DFT results

Crystal	Space group	System	Theory	Density of states within about 0.4 eV of the Fermi level [states/eV per atom]
Al5 V4	I4/mmm, No. 139	-	vdW-DF2	0.795
La4 Pt1 S2 Se1	P2/m, No. 10	-	DFT (r2SCAN)	0.651
Al1 Mg1 Zn1	P-62m, No. 189	cadmium replacing magnesium (CdMg), 16.7% Cd doping	hybrid DFT (HSE06)	0.296
ZrW2MoN2	P4mm	B substituting for N (next to 1 Mo and 5 W), 25% B	v2-sregTM	0.631
Ir1 Ni1 Si1	F-43m, No. 216	antimony replacing silicon (SbSi), 1 out of 8	DFT (LDA)	0.406
In1 Ir1 O4	P2_1/c, No. 14	chlorine replacing oxygen (ClO) (next to 2 In and 1 Ir), 1 out of 16	HISS	0.107
C1 La3 Pb1	R-3m, No. 166	indium replacing lead (InPb), 1 out of 7	HISS	0.381
Al1 Ca2 Ga1	Cmcm, No. 63	neutral gallium on the aluminum site (GaAl), periodic cell with 32 atoms	AM05	0.617